{"compound": "FeSn2", "space_group": "Fmmm", "system": "+2% uniaxial strain along [001]", "method": "PBEsol", "net magnetic moment μ [Bohr magnetons per atom]": 0.00}